PdGeTe in F-43m; r2SCAN; volume 22.1 Å³/atom